Computed values

ordered Hf$_{0.5}$Zr$_{0.5}$O$_{2}$ (Pc), H-Y pair ($\mathrm{H_{i}}$–$\mathrm{Y_{Zr}}$), polar orthorhombic phase, Hf and Zr in alternate (001) planes, charge -1, spin 1/2, about C1 symmetry, nucleus: O with 2 Hf at 2.13 to 2.28 Å and 2 Zr at 2.14 to 2.21 Å, 2.21 Å from the atom with the most spin; PBEsol on HSE06 geometries (remark: this charge is never the stable one); a$_{iso}$(¹⁷O) -7.94 MHz; electron–nuclear dipolar coupling constant T for ¹⁷O (A∥ = A$_{iso}$ + 2T) -5.60 MHz; Voronoi spin population of the atom 0.051 electrons
baddeleyite-type HfO$_{2}$, Cu-Lu pair ($\mathrm{Cu_{i}}$–$\mathrm{Lu_{Hf}}$), charge +1, spin 1/2, about C1 symmetry, nucleus: O with 1 Cu at 1.90 Å, 2 Hf at 2.13 to 2.15 Å and 1 Lu at 2.28 Å, 1.9 Å from the atom with the most spin; r²SCAN on HSE06 geometries (remark: in a test radical the isotropic part was over 25% off the all-electron value); a$_{iso}$(¹⁷O) -34.6 MHz; electron–nuclear dipolar coupling constant T for ¹⁷O (A∥ = A$_{iso}$ + 2T) -18.5 MHz
monoclinic ZrO$_{2}$ (P2$_{1}$/c), vacancy-Ta pair ($\mathrm{V_{O}}$–$\mathrm{Ta_{Zr}}$), charge 0, spin 1/2, on the O site with 4 Zr at a mean 2.21 Å, about C1 symmetry, nucleus: O with 3 Zr at 2.16 to 2.27 Å and 1 Ta at 2.22 Å, 2.22 Å from the atom with the most spin; DD-PBE0 on HSE06 geometries; a$_{iso}$(¹⁷O) 0.60 MHz; electron–nuclear dipolar coupling constant T for ¹⁷O (A∥ = A$_{iso}$ + 2T) -2.79 MHz; ¹⁷O nuclear quadrupole coupling e²Qq/h -1.47 MHz; Voronoi spin population of the atom 0.038 electrons
α-Al$_{2}$O$_{3}$, Bi replacing Al, charge -1, spin 1/2, about C3 symmetry, nucleus: O with 3 Al at 1.81 to 1.91 Å and 1 Bi at 2.14 Å, 2.14 Å from the atom with the most spin, mean of 3 alike; HSE06; a$_{iso}$(¹⁷O) 1.00 MHz; electron–nuclear dipolar coupling constant T for ¹⁷O (A∥ = A$_{iso}$ + 2T) -3.71 MHz; ¹⁷O nuclear quadrupole coupling e²Qq/h -2.28 MHz; asymmetry of the EFG tensor 0.75; Voronoi spin population of the atom 0.028 electrons; integrated p spin density inside the atomic PAW sphere 0.009 electrons
rutile TiO$_{2}$ (P4$_{2}$/mnm), vacancy-Mg pair ($\mathrm{V_{O}}$–$\mathrm{Mg_{Ti}}$), charge -1, spin 1/2, about C1 symmetry, nucleus: O with 3 Ti at 1.88 to 2.05 Å, 2.05 Å from the atom with the most spin, mean of 2 alike; PBEsol on HSE06 geometries; a$_{iso}$(¹⁷O) 3.42 MHz; electron–nuclear dipolar coupling constant T for ¹⁷O (A∥ = A$_{iso}$ + 2T) -1.53 MHz; ¹⁷O nuclear quadrupole coupling e²Qq/h 1.12 MHz; Voronoi spin population of the atom 0.010 electrons